reaction CH4* → CH3* + H* on Si-terminated MnP-type RhSi(011) (axes b < a < c) precovered with 8.8 CH3 per nm², in-plane cell area 1.58 nm² | r²SCAN+rVV10//rev-vdW-DF2 (remark: the same calculation in rev-vdW-DF2 missed its lab check on clean surfaces' barriers; the layer rearranges into a lower form than its reference; the layer has a lower arrangement that the search missed; the barrier may be too high, as the path starts above the reactants' lowest state; counts from the reactant's rearranged layer; the top may be too high, as its layer is in a higher form than the reactant's; the search may have missed a lower arrangement of the layer; the barrier may be too low, as DFT didn't follow the whole path) | reaction barrier measured from the adsorbed reactant 2.00 eV
reaction Hf(MeCp)(NH3)* → Hf(MeCp)* + NH3* on Hf/N-terminated HfN(100) | r²SCAN+rVV10//rev-vdW-DF2 (remark: the same calculation in rev-vdW-DF2 missed its lab check) | reaction barrier measured from the adsorbed reactant 0.63 eV